First-principles data

ωB97M-V/C-PCM//B3LYP-D4 run on OH⁻-mediated Si–N bond breaking in the Si(NH2)(OH)2-NHSiH3 cluster model of silicon nitride in water, 3 further explicit waters, etchant at 1 mol/L, associative path (remark: this method missed its lab check; in ωB97M-V/SMD it lies below a neighboring minimum, so is no barrier from that side) finished: ΔG(isolated reactants → H-transfer TS4) at 25 °C = 46.5 kJ mol⁻¹, Gibbs energy of the fifth transition state relative to the separated reactants (Si-N breaks and H transfer, 25 °C) = 50.9 kJ/mol
LC-ωPBE-D3(BJ)/SMD//B3LYP-D4 run on the aqueous cleavage of the Si-O bond of SiF3-OSi(NH2)3 (a cluster model of silicon oxynitride) by HF, 3 further explicit waters, etchant at 1 mol/L, associative path (remark: this method missed its lab check) finished: ΔG(isolated reactants → H-transfer TS4) at 25 °C = -15.8 kJ mol⁻¹, ΔG(separated reactants → adduct Int4) at 25 °C = -21.0 kJ mol⁻¹, G_rel of the 5th TS (Si-O bond scission, T = 25 °C, referenced to separated reactants) = -17.0 kJ mol⁻¹, Gibbs energy ΔG of the post-reactive complex relative to the reactants at infinite separation (25 °C) = -39.9 kJ mol⁻¹
ωB97M-V/C-PCM//B3LYP-D4 run on silicon nitride wet-etch step in which water, aided by H2SO4, cleaves the Si-N bond of the model cluster Si(NH2)3-NH2 in aqueous solution, 3 further explicit waters, etchant at 1 mol/L, its parts already together, associative path (remark: this method missed its lab check) finished: G(TS4) − G(separated reactants) for Si-N cleavage at 25 °C = -74.9 kJ mol⁻¹, Gibbs energy ΔG of the post-reactive complex relative to the reactants at infinite separation (25 °C) = -179.0 kJ mol⁻¹
r2SCAN-D4/SMD//B3LYP-D4 run on the aqueous cleavage of the Si-N bond of SiF3-NHSiH3 (a cluster model of silicon nitride) by HF with H3PO4, 3 further explicit waters, etchant at 1 mol/L, its parts already together, associative path (remark: this method missed its lab check; no saddle was found, so a constrained structure stands in for it) finished: G(TS4) − G(separated reactants) for Si-N cleavage at 25 °C = -15.0 kJ mol⁻¹
ωB97M-V/C-PCM//B3LYP-D4 run on the aqueous cleavage of the Si-N bond of SiF3-N(SiH3)2 (a cluster model of silicon nitride) by HF2⁻ with NH4⁺, 3 further explicit waters, etchant at 1 mol/L, its parts already together, associative path (remark: this method missed its lab check) finished: G(TS4) − G(separated reactants) for Si-N cleavage at 25 °C = -45.7 kJ mol⁻¹, Gibbs energy ΔG of the post-reactive complex relative to the reactants at infinite separation (25 °C) = -61.6 kJ mol⁻¹
ωB97M-V/SMD//B3LYP-D4 run on silicon nitride wet-etch step in which water, aided by H3PO4, cleaves the Si-N bond of the model cluster Si(NH2)2(OH)-NHSiH3 in aqueous solution, 3 further explicit waters, etchant at 1 mol/L, associative path (remark: this method missed its lab check) finished: ΔG(isolated reactants → H-transfer TS4) at 25 °C = -33.9 kJ mol⁻¹, ΔG(separated reactants → adduct Int4) at 25 °C = -48.1 kJ mol⁻¹, G_rel of the 5th TS (Si-O bond scission, T = 25 °C, referenced to separated reactants) = -18.6 kJ mol⁻¹, ΔG(INT5, adduct) at 25 °C relative to separated reactants = -51.5 kJ mol⁻¹, Gibbs free energy of intermediate 6 (adduct) relative to the separated reactants at 25 °C = -13.0 kJ mol⁻¹, ΔG(INT7) vs. separated reactants (adduct, 25 °C) = -33.9 kJ mol⁻¹
ωB97M-V/C-PCM//B3LYP-D4 run on H3O⁺-mediated hydrolysis of the Si–N bond of the SiO_xN_y model cluster Si(OSiH3)2(NH2)-NHSiH3 in water, 3 further explicit waters, etchant at 1 mol/L, associative path (remark: this method missed its lab check) finished: G(TS4) − G(separated reactants) for Si-N cleavage at 25 °C = -16.2 kJ mol⁻¹, Gibbs energy ΔG of the post-reactive complex relative to the reactants at infinite separation (25 °C) = -52.8 kJ mol⁻¹
DLPNO-CCSD(T)/CBS//B3LYP-D4 plus ωB97M-V/SMD solvation run on the aqueous cleavage of the Si-Si bond of SiH2(OH)-SiF3 (a cluster model of silicon) by HF2⁻, 3 further explicit waters, etchant at 1 mol/L, associative path (remark: this method missed its lab check; in ωB97M-V/SMD it lies below a neighboring minimum, so is no barrier from that side) finished: ΔG(isolated reactants → H-transfer TS4) at 25 °C = -0.4 kJ mol⁻¹
PBE0-D3(BJ)/SMD//B3LYP-D4 run on the aqueous cleavage of the Ge-O bond of GeF3-OSiH3 (a cluster model of SiGe's oxide) by OH⁻, 3 further explicit waters, etchant at 1 mol/L, associative path (remark: this method missed its lab check) finished: G(TS4) − G(separated reactants) for Ge-O cleavage at 25 °C = -85.9 kJ mol⁻¹, Gibbs energy ΔG of the post-reactive complex relative to the reactants at infinite separation (25 °C) = -105.7 kJ mol⁻¹
r2SCAN-D4/SMD//B3LYP-D4 run on cleavage of the Si–O bond by aqueous HF2⁻ in the SiF3-OSiF3 cluster model of SiO2, 3 further explicit waters, etchant at 1 mol/L, associative path (remark: this method missed its lab check) finished: Gibbs energy of the fourth transition state relative to the separated reactants (Si-F forms and H transfer, 25 °C) = -36.7 kJ/mol, ΔG(separated reactants → adduct Int4) at 25 °C = -65.4 kJ mol⁻¹, Gibbs energy of the fifth transition state relative to the separated reactants (Si-O breaks and H transfer, 25 °C) = -50.0 kJ/mol, Gibbs energy ΔG of the post-reactive complex relative to the reactants at infinite separation (25 °C) = -72.9 kJ mol⁻¹
LC-ωPBE-D3(BJ)/SMD//B3LYP-D4 run on aqueous Si–N bond cleavage by H2O, assisted by H3PO4, in the hydrogen-rich nitride or polysilazane cluster model SiH(NH2)2-NHSiH3, 3 further explicit waters, etchant at 1 mol/L, associative path (remark: this method missed its lab check; in ωB97M-V/SMD it lies below a neighboring minimum, so is no barrier from that side) finished: ΔG(isolated reactants → H-transfer TS4) at 25 °C = -55.7 kJ mol⁻¹, Gibbs energy of the sixth transition state relative to the separated reactants (H transfer, 25 °C) = -36.7 kJ/mol, Gibbs energy of the seventh transition state relative to the separated reactants (H transfer, 25 °C) = -29.1 kJ/mol
PBE0-D3(BJ)/SMD//B3LYP-D4 run on Si-N cleavage reaction in the SiN_x wet etch by aqueous HF (model cluster Si(NH2)2(OH)-NHSiH3), 3 further explicit waters, etchant at 1 mol/L, associative path (remark: this method missed its lab check) finished: relative Gibbs energy of TS4 (Si-F bond forming, 25 °C, separated reactants = 0) = -6.8 kJ mol⁻¹, ΔG(separated reactants → adduct Int4) at 25 °C = -57.9 kJ mol⁻¹, ΔG(INT5, adduct) at 25 °C relative to separated reactants = -17.9 kJ mol⁻¹, Gibbs energy of the sixth transition state relative to the separated reactants (H transfer, 25 °C) = -13.4 kJ/mol, Gibbs free energy of intermediate 6 (adduct) relative to the separated reactants at 25 °C = -10.8 kJ mol⁻¹, Gibbs energy ΔG of the post-reactive complex relative to the reactants at infinite separation (25 °C) = -79.6 kJ mol⁻¹
ωB97M-V/SMD//B3LYP-D4 run on aqueous cleavage of the Si-O bond of SiF3-OSi(CH3)3 (a cluster model of a silylated oxide or low-k film) by water (helped by H3PO4), 3 further explicit waters, etchant at 1 mol/L, associative path (remark: this method missed its lab check) finished: G(TS4) − G(separated reactants) for Si-O cleavage at 25 °C = 55.9 kJ mol⁻¹, Gibbs energy ΔG of the post-reactive complex relative to the reactants at infinite separation (25 °C) = 31.6 kJ mol⁻¹
ωB97M-V/SMD//B3LYP-D4 run on the aqueous cleavage of the Si-O bond of Si(OH)F2-OSiH3 (a cluster model of SiO2) by water, 3 further explicit waters, in pure water, associative path (remark: this method missed its lab check) finished: G(TS4) − G(separated reactants) for Si-O cleavage at 25 °C = 41.1 kJ mol⁻¹, Gibbs energy ΔG of the post-reactive complex relative to the reactants at infinite separation (25 °C) = 18.8 kJ mol⁻¹
r2SCAN-D4/SMD//B3LYP-D4 run on aqueous Si-N bond scission in Si(NH2)2F-NHSiH3 (a cluster representing silicon nitride) by H3PO4 in the presence of H3O⁺, 3 further explicit waters, etchant at 1 mol/L, its parts already together, associative path (remark: this method missed its lab check) finished: ΔG(isolated reactants → H-transfer TS4) at 25 °C = -92.4 kJ mol⁻¹, ΔG(separated reactants → adduct Int4) at 25 °C = -122.0 kJ mol⁻¹, ΔG(INT5, adduct) at 25 °C relative to separated reactants = -135.3 kJ mol⁻¹, G(TS6, Si-N breaking) − G(separated reactants) at 25 °C = -93.6 kJ mol⁻¹, Gibbs energy ΔG of the post-reactive complex relative to the reactants at infinite separation (25 °C) = -134.7 kJ mol⁻¹
ωB97M-V/C-PCM//B3LYP-D4 run on the aqueous cleavage of the Si-N bond of SiF3-NHSiH3 (a cluster model of silicon nitride) by NH2O⁻, 3 further explicit waters, etchant at 1 mol/L, associative path (remark: this method missed its lab check; in ωB97M-V/SMD it lies below a neighboring minimum, so is no barrier from that side) finished: ΔG(isolated reactants → H-transfer TS4) at 25 °C = -41.8 kJ mol⁻¹, relative Gibbs energy of TS5 (H transfer, 25 °C, separated reactants = 0) = -56.4 kJ mol⁻¹
r2SCAN-D4/SMD//B3LYP-D4 run on the aqueous cleavage of the Hf-N bond of Hf(NH2)3-NHHf(NH2)3 (a cluster model of a nitrogen-rich nitride of Hf) by HF2⁻, 3 further explicit waters, etchant at 1 mol/L, a path on which the metal first binds the new group (remark: this method missed its lab check; includes the metal's uptake of water; the metal may hold too few waters; forms with a further bridge, which can be much lower, were left out) finished: G(TS4) − G(separated reactants) for Hf-N cleavage at 25 °C = -384.7 kJ mol⁻¹, Gibbs energy ΔG of the post-reactive complex relative to the reactants at infinite separation (25 °C) = -429.4 kJ mol⁻¹
PBE0-D3(BJ)/SMD//B3LYP-D4 run on Ge-O bond breaking by H3PO4(aq) in GeO2 modeled as a Ge(OH)F2-OGe(OH)3 cluster, 3 further explicit waters, etchant at 1 mol/L, associative path (remark: this method missed its lab check; in ωB97M-V/SMD it lies below a neighboring minimum, so is no barrier from that side) finished: free energy of TS4 (2 hydrogen transfers) relative to the isolated reactants at 25 °C = -1.2 kJ mol⁻¹
PBE0-D3(BJ)/SMD//B3LYP-D4 run on wet-etch step in which aqueous F⁻ breaks the Ge-O bond of the GeO2 cluster model Ge(OH)F2-OGe(OH)3, 3 further explicit waters, etchant at 1 mol/L, associative path (remark: this method missed its lab check) finished: G(TS4) − G(separated reactants) for Ge-O cleavage at 25 °C = -13.5 kJ mol⁻¹, Gibbs energy ΔG of the post-reactive complex relative to the reactants at infinite separation (25 °C) = -37.7 kJ mol⁻¹
ωB97M-V/C-PCM//B3LYP-D4 run on aqueous-phase Si–N bond cleavage by H2O in the silicon nitride model cluster Si(NH2)2F-NHSiH3, 3 further explicit waters, in pure water, associative path (remark: this method missed its lab check; in ωB97M-V/SMD it lies below a neighboring minimum, so is no barrier from that side) finished: ΔG(isolated reactants → H-transfer TS4) at 25 °C = 29.4 kJ mol⁻¹
ωB97M-V/C-PCM//B3LYP-D4 run on the aqueous cleavage of the Ge-O bond of GeF3-OSiH3 (a cluster model of SiGe's oxide) by water, 3 further explicit waters, in pure water, associative path (remark: this method missed its lab check) finished: G(TS4) − G(separated reactants) for Ge-O cleavage at 25 °C = -1.9 kJ mol⁻¹, Gibbs energy ΔG of the post-reactive complex relative to the reactants at infinite separation (25 °C) = -12.3 kJ mol⁻¹
r2SCAN-D4/SMD//B3LYP-D4 run on reaction in water in which H2O2, acting with the F⁻ anion, oxidizes the Ge–Si bond of GeH2(SiH3)-SiH3 (a molecular model of SiGe), 3 further explicit waters, etchant at 1 mol/L, its parts already together, multistep oxidation (remark: this method missed its lab check) finished: Gibbs energy of the fourth transition state relative to the separated reactants (Ge-O forms, O-O breaks and H transfer, 25 °C) = 70.3 kJ/mol, Gibbs energy ΔG of the post-reactive complex relative to the reactants at infinite separation (25 °C) = -379.6 kJ mol⁻¹
PBE0-D3(BJ)/SMD//B3LYP-D4 run on ethylenediamine-assisted hydrolysis of the Si–O bond in Si(OSiH3)F2-OSiH3 (SiO2 cluster model) in aqueous solution, 3 further explicit waters, etchant at 1 mol/L, associative path (remark: this method missed its lab check) finished: G(TS4) − G(separated reactants) for Si-O cleavage at 25 °C = 15.9 kJ mol⁻¹, Gibbs energy ΔG of the post-reactive complex relative to the reactants at infinite separation (25 °C) = -15.0 kJ mol⁻¹
ωB97M-V/SMD//B3LYP-D4 run on the aqueous cleavage of the Si-O bond of SiF3-OSi(OH)3 (a cluster model of SiO2) by HF2⁻ with NH4⁺, 3 further explicit waters, etchant at 1 mol/L, its parts already together, associative path (remark: this method missed its lab check) finished: G(TS4) − G(separated reactants) for Si-O cleavage at 25 °C = -27.3 kJ mol⁻¹, Gibbs energy ΔG of the post-reactive complex relative to the reactants at infinite separation (25 °C) = -30.5 kJ mol⁻¹
DLPNO-CCSD(T)/CBS//B3LYP-D4 plus ωB97M-V/SMD solvation run on aqueous cleavage of the Si-F bond of Si(OSiH3)3-F (a cluster model of fluorinated SiO2) by water, 3 further explicit waters, in pure water, associative path (remark: this method missed its lab check) finished: Gibbs energy of the fourth transition state relative to the separated reactants (Si-F breaks and 2 H transfers, 25 °C) = 85.2 kJ/mol, Gibbs energy ΔG of the post-reactive complex relative to the reactants at infinite separation (25 °C) = 44.1 kJ mol⁻¹
ωB97M-V/C-PCM//B3LYP-D4 run on Si-O bond breaking by HF(aq) in SiO2 modeled as a SiF3-OSi(OH)2F cluster, 3 further explicit waters, etchant at 1 mol/L, associative path (remark: this method missed its lab check) finished: G(TS4) − G(separated reactants) for Si-O cleavage at 25 °C = 27.4 kJ mol⁻¹, Gibbs energy ΔG of the post-reactive complex relative to the reactants at infinite separation (25 °C) = 19.4 kJ mol⁻¹
ωB97M-V/SMD//B3LYP-D4 run on the aqueous cleavage of the Si-O bond of Si(CH2Cl)(OH)2-OSiH3 (a cluster model of a low-k film or a silane's monolayer) by HF with H3O⁺, 3 further explicit waters, etchant at 1 mol/L, its parts already together, associative path (remark: this method missed its lab check; the vibrations don't confirm a saddle) finished: G(TS4) − G(separated reactants) for Si-O cleavage at 25 °C = 41.7 kJ mol⁻¹
DLPNO-CCSD(T)/CBS//B3LYP-D4 plus ωB97M-V/SMD solvation run on OH⁻-mediated Si–N bond breaking in the Si(OH)2F-NHSiH3 cluster model of silicon nitride in water, 3 further explicit waters, etchant at 1 mol/L, associative path (remark: this method missed its lab check) finished: G(TS4) − G(separated reactants) for Si-N cleavage at 25 °C = 3.8 kJ mol⁻¹, Gibbs energy ΔG of the post-reactive complex relative to the reactants at infinite separation (25 °C) = -48.4 kJ mol⁻¹
PBE0-D3(BJ)/SMD//B3LYP-D4 run on H2O2-mediated Y–O bond scission in the Y2O3 model cluster YCl2(H2O)-OY(OH)2(H2O) in water without cleavage of the etchant's O–O bond, 3 further explicit waters, etchant at 1 mol/L, a path on which the metal first binds the new group (remark: this method missed its lab check; includes the metal's uptake of water; the metal may hold too few waters; forms with a further bridge, which can be much lower, were left out) finished: G(TS4) − G(separated reactants) for Y-O cleavage at 25 °C = -44.9 kJ mol⁻¹, Gibbs energy ΔG of the post-reactive complex relative to the reactants at infinite separation (25 °C) = -60.2 kJ mol⁻¹
r2SCAN-D4/SMD//B3LYP-D4 run on oxidative attack of aqueous HO2⁻ on the Ge–Si bond of the Ge(OH)2F–SiH3 cluster model of SiGe, 3 further explicit waters, etchant at 1 mol/L, multistep oxidation (remark: this method missed its lab check) finished: Gibbs energy of the fourth transition state relative to the separated reactants (Si-O forms and 2 H transfers, 25 °C) = -28.5 kJ/mol, Gibbs energy of the fourth intermediate relative to the separated reactants (with the bond broken and nothing in its place, 25 °C) = -49.0 kJ/mol, Gibbs energy of the fifth transition state relative to the separated reactants (Si-O breaks and H transfer, 25 °C) = -45.3 kJ/mol, Gibbs energy of the fifth intermediate relative to the separated reactants (with the bond broken and nothing in its place, 25 °C) = -85.0 kJ/mol, Gibbs energy of the sixth transition state relative to the separated reactants (Ge-O forms, O-O breaks and H transfer, 25 °C) = -50.0 kJ/mol, Gibbs energy ΔG of the post-reactive complex relative to the reactants at infinite separation (25 °C) = -483.8 kJ mol⁻¹
PBE0-D3(BJ)/SMD//B3LYP-D4 run on silicon nitride wet-etch step in which water, aided by H2SO4, cleaves the Si-N bond of the model cluster Si(NH2)3-NHSiH3 in aqueous solution, 3 further explicit waters, etchant at 1 mol/L, its parts already together, associative path (remark: this method missed its lab check) finished: relative Gibbs energy of TS4 (Si-O bond forming, 25 °C, separated reactants = 0) = -65.7 kJ mol⁻¹, ΔG(separated reactants → adduct Int4) at 25 °C = -99.5 kJ mol⁻¹, ΔG(INT5, adduct) at 25 °C relative to separated reactants = -108.6 kJ mol⁻¹, Gibbs free energy of intermediate 6 (adduct) relative to the separated reactants at 25 °C = -134.1 kJ mol⁻¹, Gibbs energy of the seventh transition state relative to the separated reactants (Si-N breaks, 25 °C) = -99.9 kJ/mol, Gibbs energy ΔG of the post-reactive complex relative to the reactants at infinite separation (25 °C) = -128.5 kJ mol⁻¹
ωB97M-V/C-PCM//B3LYP-D4 run on the aqueous cleavage of the Si-N bond of Si(NH2)3-NHSiH3 (a cluster model of silicon nitride) by water, 3 further explicit waters, in pure water, associative path (remark: this method missed its lab check) finished: G(TS4) − G(separated reactants) for Si-N cleavage at 25 °C = 38.6 kJ mol⁻¹, Gibbs energy ΔG of the post-reactive complex relative to the reactants at infinite separation (25 °C) = -27.2 kJ mol⁻¹